DFT results

compound & symmetry & case & theory & remark & p contribution to the site's PAW-sphere spin magnetisation [electrons] \\
\hline
monoclinic HfO2 & P2_1/c & manganese at the hafnium position (Mn(Hf)), charge +2, spin 5/2, about C1 symmetry, nucleus: O with 1 Mn at 2.05 Å and 2 Hf at 2.29 to 2.39 Å, 2.05 Å from the atom with the most spin & HSE06 & - & 0.696 \\
α-quartz SiO2 & P3_221 & interstitial lithium atom next to a silicon monovacancy (Li(i)–V(Si)), charge -2, spin 1/2, about C1 symmetry, nucleus: O with 2 Si at 1.61 to 1.64 Å, 2.62 Å from the atom with the most spin & HSE06 & HSE06, which gave the structure, may spread the hole too far & 0.011 \\